DFT results

When the reaction Mo(C6H6)2 → C12H11Mo* + H* (by C-H scission) on Cu₂O(100) with a bridging OH density of 5.6 nm⁻², as a model of the native oxide on Cu (1.43 nm² slab cell, gas phase at 10 Pa) is calculated with transition-state theory on optB88-vdW//r2SCAN+rVV10 (remark: r2SCAN+rVV10 missed its lab check on sticking probabilities; a lower path may exist), the Arrhenius activation energy of the reaction from the adsorbed state (250 °C) is 1.51 eV, the log10 of the rate constant of the reaction from the adsorbed state in s⁻¹ (250 °C) is -1.5 and the log10 of the reverse rate constant in s⁻¹ (250 °C) is -1.7.
When the reaction O-H* + MoO2Cl2 → O-MoO2Cl* + HCl at a full inhibitor layer of pivalic acid (bound by tBuCOOH + OH* → C5H9O2* + H2O; 3.6 per nm²) on a-Al₂O₃ slab with 7.2 surface OH per nm² (1.11 nm² slab cell, gas phase at 10 Pa) is calculated with transition-state theory on optB88-vdW//r2SCAN+rVV10 (remark: not checked against measurements; a higher saddle may lie on the way; from a constrained structure, not a true saddle; one patch of a glass that a learned potential made; the slab has a lower form; the true top may be higher; with estimated vibrations), the Arrhenius activation energy of the reaction from the adsorbed state (400 °C) is 2.72 eV, the log10 of the rate constant of the reaction from the adsorbed state in s⁻¹ (400 °C) is -8.0 and the log10 of the reaction probability per collision (400 °C) is -22.4.
We ran transition-state theory on rev-vdW-DF2//r2SCAN+rVV10 on the reaction [C4H10N]H* + RuO4 → [C4H10N]ORuO2(OH)* at a full inhibitor layer of butylamine (bound by BuNH2 → C4H11N*; 1.7 per nm²) on a-Si₃N₄ with 4.3 NH₂/nm² and 4.3 NH/nm² (1.16 nm² slab cell, gas phase at 10 Pa) (remark: not checked against measurements; its edge-sharing tetrahedra may be unusually reactive; its electronic state is in doubt; one patch of a glass that a learned potential made; the adsorbed precursor is ionized, so this holds only at about one per cell; the slab has a lower form; with estimated vibrations) and found that its Arrhenius activation energy of the reaction from the adsorbed state (250 °C) is 0.82 eV and its log10 of the rate constant of the reaction from the adsorbed state in s⁻¹ (250 °C) is 3.4.
When the reaction O-H* + Ru(C6H6)(chd) → O-Ru(C6H6)(chd·H)* (Ru(C6H6)(chd) = (benzene)(1,3-cyclohexadiene)ruthenium) at a full inhibitor layer of bis(dimethylamino)dimethylsilane (bound by SiMe2(NMe2)2 + H* → SiC4H12N* + C2H7N; 2.1 per nm²) on a-SiO₂ slab with 4.1 surface OH per nm² (1.45 nm² slab cell, gas phase at 10 Pa) is calculated with transition-state theory on r2SCAN+rVV10 (remark: not checked against measurements; one patch of a glass that a learned potential made; the slab has a lower form; with estimated vibrations), the Arrhenius activation energy of the reaction from the adsorbed state (250 °C) is 2.18 eV, the log10 of the prefactor of the reaction from the adsorbed state in s⁻¹ (250 °C) is 12.5, the log10 of the rate constant of the reaction from the adsorbed state in s⁻¹ (250 °C) is -8.5, the log10 of the reverse rate constant in s⁻¹ (250 °C) is 6.3 and the log10 of the forward rate per site in s⁻¹, ignoring the reverse reaction (250 °C) is -16.0.